Calculated properties

* In3GaPAs3 (P3m1), (11-20) surface, 4.2 Å film: HISS calculated minimum vertical band gap 2.699 eV
* SnPtS2Te2 (Imm2), (110) surface, 10.8 Å film: HSE calculated minimum vertical band gap 0.749 eV
* Ti3Pt2NiGe3 (P3m1): SOGGA calculated minimum vertical band gap 1.212 eV
* RhAsTe (P213), (001) surface, 15.4 Å film: HSE calculated minimum vertical band gap 0.767 eV
* AsSBr (No. 11), sheet, 3-layer-thick film: HSE06+D3 calculated minimum vertical band gap 2.098 eV
* Bi₂S₂Te (No. 160), sheet, 2-layer-thick film: evGW0@PBEsol calculated minimum vertical band gap 0.959 eV
* CaHI (P4/nmm), sheet, 2 layers: HSE06+D3 calculated minimum vertical band gap 4.953 eV
* (110)-oriented half-Heusler VRuSb surface, 12.7 Å thick film: MVS (remark: doubtful: the gap is so narrow that the bands may be crossed or inverted) calculated minimum vertical band gap 0.333 eV